| formula | case | theory | remark | result |
|---|---|---|---|---|
| substrate-free ultrathin HfO2 film (polar orthorhombic Pmn21 parent phase, (101) orientation, 2 cation layers) | indexed on a 3.4 × 5.1 × 3.8 Å cell, bare, faces named by its polarization as cut | r2SCAN+rVV10 | not checked against measurements; the film left that phase as it relaxed, and what it became depends on the search | bond length averaged over cation layer 1 counting inward from the face toward which the polarization points 2.023 Å; bond length averaged over cation layer 2 counting inward from the face toward which the polarization points 2.023 Å |
| free-standing ZrO2 slab (parent phase: polar orthorhombic Pca21, orientation: (001), cation layers: 6) | polar axis c, at +3% biaxial strain, bare, faces named by its polarization as cut | r2SCAN+rVV10 | not checked against measurements; the film left that phase as it relaxed, and what it became depends on the search | bond length averaged over cation layer 1 counting inward from the face toward which the polarization points 2.088 Å; bond length averaged over cation layer 2 counting inward from the face toward which the polarization points 2.143 Å; bond length averaged over cation layer 3 counting inward from the face toward which the polarization points 2.147 Å; bond length averaged over cation layer 4 counting inward from the face toward which the polarization points 2.148 Å; bond length averaged over cation layer 5 counting inward from the face toward which the polarization points 2.144 Å; bond length averaged over cation layer 6 counting inward from the face toward which the polarization points 2.088 Å |
| free-standing Hf0.5Zr0.5O2 slab (parent phase: polar orthorhombic Pca21, orientation: (111), cation layers: 5) | polar axis c, Hf and Zr in alternate planes, 1×2 cell, with 3 × (OH⁻ added on the positive face and H⁺ added on the negative face) per 91 Å² cell | r2SCAN+rVV10 | not checked against measurements | bond length averaged over cation layer 1 counting inward from the face toward which the polarization points 2.123 Å; bond length averaged over cation layer 2 counting inward from the face toward which the polarization points 2.159 Å; bond length averaged over cation layer 3 counting inward from the face toward which the polarization points 2.141 Å; bond length averaged over cation layer 4 counting inward from the face toward which the polarization points 2.138 Å; bond length averaged over cation layer 5 counting inward from the face toward which the polarization points 2.119 Å |